First-principles data

1. neutral Be atom interacting with a neutral Mo atom in vacuum, lowest-lying state found, measured from the free-atom dissociation limit: scalar-relativistic CCSD(T) (remark: not checked against measurements) interatomic potential at 0.1 Å 11418.2 eV, interatomic potential at 0.125 Å 7864.6 eV, interatomic potential at 0.15 Å 5683.5 eV, interatomic potential at 0.2 Å 3319.6 eV, interatomic potential at 0.25 Å 2158.4 eV, interatomic potential at 0.3 Å 1473.2 eV
2. neutral P atom interacting with a neutral Rb atom in vacuum, lowest-lying state found, measured from the free-atom dissociation limit: scalar-relativistic PBE0 (remark: not checked against measurements) interatomic potential at 0.2 Å 10357.5 eV, interatomic potential at 0.25 Å 6379.1 eV, interatomic potential at 0.3 Å 4150.4 eV, interatomic potential at 0.35 Å 2848.2 eV, interatomic potential at 0.4 Å 2048.1 eV, interatomic potential at 0.45 Å 1518.7 eV